DFT results

GaB2As3 (P3m1) by r2SCAN => computed direct band gap 0.568 eV